Simulation summary

NbVN (space group P4/nmm) / r²SCAN / E_form -1.00 eV atom⁻¹
Ge4TeSeS4 (space group P1) / HSE06 (remark: doubtful: it relaxed to a cell whose proportions differ from the given one's by over 8%) / E_form -0.19 eV atom⁻¹
MgYPdRh (space group F-43m) / OFR2 / E_form -0.69 eV atom⁻¹
PdPtH6 (space group R-3) / PBEsol / E_form 0.03 eV atom⁻¹
HgRh2NiC (space group P4/mmm) / MACE-MPA-0 (machine-learned potential) / E_form 0.09 eV atom⁻¹
Ta2CoNi3 (space group R-3m) / SevenNet-l3i5 (machine-learned potential) / E_form -0.26 eV atom⁻¹
CdAl4P4Te (space group R3m) / PET-OMAD-S (machine-learned potential) / E_form -0.45 eV atom⁻¹
MgGa2S4 (space group Cmcm) / rVV10 (remark: doubtful: it includes the strain energy of another functional's geometry) / E_form -0.80 eV atom⁻¹